First-principles data

## Si–N bond cleavage in the silicon oxynitride cluster model Si(OSiH3)(NH2)2-NHSiH3 by HF2⁻ in aqueous solution, extra explicit waters: 3, etchant: 1 M, mechanism: associative
ωB97M-V/SMD//B3LYP-D4 results
remark: this method missed its lab check
ΔE_elec of the adduct intermediate Int3 vs. separated reactants: -77.7 kJ/mol
relative electronic energy of TS4 (Si–N bond breaking, separated reactants set to zero): -53.5 kJ/mol
electronic energy of the product complex relative to the isolated reactants: -133.0 kJ/mol

## oxygen vacancy in amorphous gallium–zinc oxide (Ga:Zn atomic ratio 5:1), realization no. 7 of the 174-atom cell
DD-PBE0 results
remark: a learned potential made the glass; not checked against measurements; the highest saddle's energy is only estimated
activation energy for long-range migration out of the deepest trap site, charge +2: 1.37 eV

## O/Ni(111) adlayer system with atomic O, 0.85 nm² surface supercell
rev-vdW-DF2 results
WF at 9.4 per nm²: 6.56 eV
mean Bader partial charge summed over each adsorbate, at 9.4 adsorbates per square nanometer: -0.78 e
WF at 10.6 per nm²: 6.71 eV
mean Bader partial charge summed over each adsorbate, at 10.6 adsorbates per square nanometer: -0.76 e
WF at 11.8 per nm²: 6.83 eV
mean Bader partial charge summed over each adsorbate, at 11.8 adsorbates per square nanometer: -0.74 e

## amorphous InGaZnO4 quenched at 270 K/ps, Ga atom (neighbours O at 1.80, 1.88 and 1.89 Å; H at 1.61 Å; nearest metal Zn at 2.88 Å; 1.61 Å from the defect) at an O vacancy holding one H (charge +1; as H on metal; the missing O was bonded to 1 In and 2 Ga; nearest metals Ga at 1.8 Å, Ga at 2.0 Å, In at 2.5 Å, In at 3.2 Å and Zn at 3.2 Å)
DFT-r2SCAN results
remark: such values missed their lab check; a learned potential made the glass; includes a lasting rearrangement of the glass
NQCC C_Q for Ga-71: -6.4 MHz
quadrupole asymmetry parameter η: 0.37

## AlN (space group P6_3mc, #186), ordered Sb-for-N substitution (1 per 8 N sites), wurtzite-type, uncharged Al8N7Sb cell in space group P3m1, [0001] tensile loading with all other stresses relaxed to zero
DFT-r2SCAN results
remark: not checked against measurements; earlier instabilities weren't tested
relative change in ideal tensile strength (ITS) compared with the undoped material: -48.0 %

## GaN(0001), with H on three in four of the top Ga atoms, band of the Ga-H stretch of GaH bonded to three N (9 modes per cell), 1.0 nm² supercell
r2SCAN+rVV10 results
remark: the slab has an unscreened polarization field
harmonic wavenumber of the lowest mode in the band: 1987 cm⁻¹
harmonic wave number of the uppermost mode in the band: 2015 cm⁻¹

## Al(CH3)2I* → Al(CH3)I* + CH3* on Mo(110)
harmonic transition-state theory on RPBE//rev-vdW-DF2 results
remark: an adsorbate has partly split; a pose with a barely broken bond is lower; no saddle was found on the path; a reactant or product has no intact minimum; further bonds break past the saddle
base-10 logarithm of the per-site reverse rate constant in s⁻¹ at 300 °C and unit coverages: -5.7

## wurtzite Al0.67Sc0.33N with Ca on 2.08% of the cation sites and Ti on 2.08% of the cation sites, stress-free, one quasi-random Al30Sc16TiCaN48 cell, single domain
DFT-r2SCAN results
remark: not checked against measurements
e33: 2.51 C m⁻²
e31: -0.66 C m⁻²
e15: -0.23 C m⁻²
thin-film piezoelectric stress constant e31,f (clamped): -2.29 C m⁻²

## gaseous SnCl3(NH2)⁺, doublet, cation of: amidotrichlorotin
ωB97X-D3(BJ) results
Hirshfeld charge on Sn: 0.70 e
Hirshfeld (stockholder) charge of each Cl atom: -0.04 e
q_Hirshfeld(NH2 ligand): 0.42 e
Hirshfeld spin population on the Sn atom: 0.03
integrated spin density on each Cl atom (Hirshfeld partitioning): 0.00
Hirshfeld spin population on the NH2 ligand: 0.95

## perovskite modification of CdTiO3, stress-free, space group Pna21, pseudocubic axes a ≤ b ≤ c
DFT (LDA) results
remark: not checked against measurements
average polar displacement of Ti along a: 0.000 Å
mean polar off-centring of titanium along the b axis: 0.000 Å
average c-axis polar displacement of titanium atoms: 0.067 Å

## CaF2-type CoSi2
DFT-r2SCAN results
remark: not checked against measurements
squared intraband plasma frequency in energy units, ħ²ω_p²: 43.0 eV²

## monoclinic ZrO2, H–Hf defect pair (H(i)–Hf(Zr)), charge +1, C1 symmetry, local vibrational mode: the 2nd highest of 2, a bend or wag of H across its bond to O
HSE06 at r2SCAN's lattice results
wave number within the harmonic approximation: 969 cm⁻¹

## Ge(100)-(2×1):H with one H per dimer atom, reaction BuSH → SBu* + H* (by S-H scission; BuSH = butanethiol), lateral cell area 1.28 nm², under 10 Pa of gas
transition-state theory on HSE06-D3(BJ)//r2SCAN+rVV10 results
remark: r2SCAN+rVV10 missed its lab check on sticking probabilities; the product can fall back, so it assumes a further step that takes 1 s
common logarithm of the net per-site reaction rate in s⁻¹ at 150 °C, competition from other reactions ignored: -11.3
common logarithm of the net per-site reaction rate in s⁻¹ at 250 °C, competition from other reactions ignored: -9.3
common logarithm of the net per-site reaction rate in s⁻¹ at 350 °C, competition from other reactions ignored: -9.6
common logarithm of the net per-site reaction rate in s⁻¹ at 450 °C, competition from other reactions ignored: -10.1

## Si–N bond rupture upon HF attack on the silicon nitride model compound SiF3-N(SiH3)2 in aqueous media, extra explicit waters: 3, etchant: 1 M, mechanism: associative
B3LYP-D4/C-PCM results
remark: this method missed its lab check; ωB97M-V's Si-N barriers are far below those from measured etch rates
increase in Gibbs energy at 25 °C across the pair of points setting the barrier in ωB97M-V: 39.7 kJ/mol

## Hf0.5Zr0.5O2 (Pca2₁) doped with Ce at 6.25% of the cation sublattice, (001) film, biaxial strain ε = -1%, one quasi-random cation arrangement in a Hf15Zr15Ce2O64 cell
DFT (LDA) results
remark: not checked against measurements
cell length a: 5.163 Å
b-axis lattice constant: 4.974 Å
c: 5.080 Å

## wurtzite CoO(0001) with 5.7 bridging OH per nm² (a model of cobalt's native oxide), reaction [C5H7O2]* + Hf(NMe2)4 → NMe2* + [C5H7O2]Hf(NMe2)3* (Hf(NMe2)4 = tetrakis(dimethylamido)hafnium) at a full inhibitor layer of acetylacetone (enol) (bound by Hacac + OH* → C5H7O2* + H2O; 2.8 per nm²), 1.40 nm² cell
rev-vdW-DF2//r2SCAN+rVV10 results
remark: not checked against measurements; a surface atom is drawn up, over an unknown barrier; other bonds change too; this method nearly closes the oxide's gap
reaction energy to the adsorbed products, relative to the separated reactants: 0.50 eV

## GaAs (space group F-43m, #216), Ga-site Cu at the 90° As-core Shockley partial, Burgers vector 1/6⟨112⟩, line along ⟨110⟩, glide plane (111), core structure: glide set, with the double-period reconstruction, one defect per 16.0 Å of line
DFT-r2SCAN results
remark: not checked against measurements
+1/0 charge-state transition energy in the bulk crystal, away from the dislocation, referenced to the bulk valence band edge: 0.01 eV
0/-1 charge-state transition energy in the bulk crystal, away from the dislocation, referenced to the bulk valence band edge: 0.12 eV
-1/-2 charge-state transition energy in the bulk crystal, away from the dislocation, referenced to the bulk valence band edge: 0.40 eV

## surface reaction Hf(NH3)Cl4_ads → Hf(NH2)Cl4_ads + H_ads on HfN(100), Hf/N termination
rev-vdW-DF2 results
remark: the program warned about an electronic state; a much lower path may exist
d(N–H) at the transition state for the bond being cleaved: 1.39 Å
rigid-slab imaginary frequency at the first-order saddle point, given as a positive number: 1463 cm⁻¹
net Bader charge of the adsorbate at the transition state: -0.78 e
E_ZPE(TS) − E_ZPE(IS): -0.16 eV

## a-InGaZnO (In:Ga:Zn = 2:2:1), Zn atom (bonded to 4 O at 1.93 to 2.05 Å), quenched, defect-free, sample ID 5
r2SCAN with semicore states results
remark: such values missed their lab check; a learned potential made the glass
QCC C_Q for Zn-67: -12.3 MHz

## amorphous SiO2 surface with an OH density of 4.1 nm⁻², reaction O-H* + HfCp2Cl2 → O-Hf(C5H5)Cl2* + CpH (HfCp2Cl2 = dichlorobis(cyclopentadienyl)hafnium) at a full inhibitor layer of (dimethylamino)trimethylsilane (bound by SiMe3(NMe2) + H* → SiC3H9* + C2H7N; 2.8 per nm²), less one molecule per cell,, lateral cell area 1.45 nm², under 10 Pa of gas
transition-state theory on optB88-vdW//r2SCAN+rVV10 results
remark: not checked against measurements; one patch of a glass that a learned potential made; the slab has a lower form; with estimated vibrations
base-10 logarithm of the unimolecular rate constant from the adsorbed state in s⁻¹ at 250 °C: -7.9

## Al3Sc (space group Pm-3m), interstitial H
RPBE + defect scattering theory results
remark: not checked against measurements; another form has nearly the same energy
specific residual resistivity (dilute limit): 2.20 μΩ cm per at.%

## amorphous In-Zn oxide (In:Zn = 1:3), Zn atom (bonded to 4 O; 3.54 Å from the defect) at an O vacancy holding two H (charge +2; as one H on metal and a hydroxyl; the missing O was bonded to 1 In and 3 Zn; nearest metals Zn at 1.9 Å, Zn at 1.9 Å, In at 2.4 Å, Zn at 2.5 Å and Zn at 3.0 Å)
LAK on r2SCAN geometries results
remark: such values missed their lab check; a learned potential made the glass
QCC C_Q for Zn-67: -20.3 MHz

## (V, N) co-doped rutile TiO2 with 2 V replacing Ti and 2 N replacing O in 8 formula units, lowest-energy configuration in the search, zero-stress geometry, symmetry P1, a ≤ b along the parent rutile axes
r2SCAN+rVV10 results
remark: not checked against measurements
a-axis length: 4.595 Å
b-axis length: 4.604 Å
lattice constant c: 2.938 Å
volume per f.u.: 31.08 Å³
largest absolute difference between a cell angle and 90°: 0.4 °

## a-InGaZnO (In:Ga:Zn = 1:1:2), O atom (bonded to 1 In and 3 Zn; 2.70 Å from the defect) at an O vacancy (charge +2; the missing O was bonded to 2 In and 2 Zn; nearest metals Zn at 2.1 Å, In at 2.1 Å, In at 2.5 Å, Zn at 2.7 Å and Zn at 3.3 Å)
DFT-r2SCAN results
remark: such values missed their lab check; a learned potential made the glass
C_Q(¹⁷O): -2.05 MHz
quadrupole asymmetry parameter η: 0.60

## orthorhombic (Pca2_1) Hf0.5Zr0.5O2(111) ferroelectric capacitor with Ru(0001) electrodes at zero bias, 6 cation layers, ordered alloy, hcp Ru strained to match the film, abrupt interfaces, single domain, polarization referenced to cubic fluorite
r2SCAN+rVV10 results
remark: not checked against measurements
minimum principal strain of the electrode matched to the film (tensile positive): -0.1 %
first principal strain ε1 of the electrode lattice-matched to the film (tension positive): 2.6 %

## amorphous Al2O3 with 7.2 OH per nm², reaction O-[C3H9Si]* + Hf(NMe2)4 → O-Hf(NMe2)3* + [C3H9Si]NMe2 (Hf(NMe2)4 = tetrakis(dimethylamido)hafnium) at a full inhibitor layer of (dimethylamino)trimethylsilane (bound by SiMe3(NMe2) + H* → SiC3H9* + C2H7N; 2.7 per nm²), 1.11 nm² cell, gas at 10 Pa
transition-state theory on HSE06-D3(BJ)//r2SCAN+rVV10 results
remark: not checked against measurements; from a constrained structure, not a true saddle; one patch of a glass that a learned potential made; the slab has a lower form; the true top may be higher; with estimated vibrations
base-10 logarithm of the unimolecular rate constant from the adsorbed state in s⁻¹ at 250 °C: -14.0

## reaction Ta(NH2)3(g) + e⁻ → Ta(NH2)2⁺(g) + NH2⁻(g) + e⁻
CCSD(T)//ωB97X-D3(BJ) results
remark: not checked against measurements; a ground state's spin is unsure
thermochemical reaction threshold ΔE(0 K): 10.09 eV

## a-InGaZnO (In:Ga:Zn = 3:2:1), O atom (bonded to 3 In; 2.53 Å from the defect) at an O vacancy (charge +2; the missing O was bonded to 4 In; nearest metals In at 2.4 Å, In at 2.6 Å, In at 2.6 Å, In at 2.7 Å and Ga at 3.8 Å)
LAK on r2SCAN geometries results
remark: such values missed their lab check; a learned potential made the glass
C_Q(¹⁷O): 6.48 MHz

## clean Cu(111) surface, reaction Mo(cht)(CO)3 → Mo(cht)(CO)2* + CO* (Mo(cht)(CO)3 = tricarbonyl(cycloheptatriene)molybdenum), 0.88 nm² surface unit cell
optB88-vdW//r2SCAN+rVV10 results
remark: r2SCAN+rVV10 missed its lab check on barriers; a higher saddle may lie on the way; the adsorbed molecule has a nearly broken bond
energy barrier with respect to the adsorbed state: 0.39 eV

## single N-for-O substitution in amorphous-phase In2O3, O site originally coordinated by three In atoms at 2.07, 2.08 and 2.14 Å
HSE06 (relaxed in HSE06) results
remark: a learned potential made the glass; not checked against measurements, and a related check on crystals missed; the RPA puts such levels lower in energy; one site in one model
(1−/1+) transition level below the conduction band: 0.24 eV

## aqueous half-reaction [SeO4]²⁻ + 2 H⁺ + 2 e⁻ ⇌ [SeO3]²⁻ + H2O
PBE0-D3(BJ)/SMD//B3LYP-D4 with 12 explicit outer waters results
remark: the method's mean absolute error on like measurements is 0.19 V
standard electrode potential vs SHE: 0.72 V

## the gas-phase reaction CH3NHCH2CH2N(CH3)CH3 → CH3NHCHCH2 + HN(CH3)2
CCSD(T)//PBE0-D3(BJ) results
remark: the same calculation in ωB97M-V missed its lab check on main-group barriers
activation enthalpy at 298 K (one step): 260.1 kJ/mol